## Al2FeMn (#63), neutral aluminum on the iron site (AlFe), simulation box of 32 atoms
DFT-r2SCAN results
remark: doubtful
density of states within about 0.4 eV of the Fermi energy: 0.532 states/eV per atom
spin polarization P close to the Fermi level: -38.94 %
net spin magnetisation per cell: 34.63 μ_B
maximum local spin moment: 3.400 μ_B